- rhombohedral Sc₃Cu₂Al₇ (R3̄m): r²SCAN elastic modulus c11 196 GPa, elastic modulus c12 45.5 GPa, elastic modulus c13 56.5 GPa, elastic modulus c33 213 GPa, elastic modulus c44 78.0 GPa, elastic modulus c14 -2.4 GPa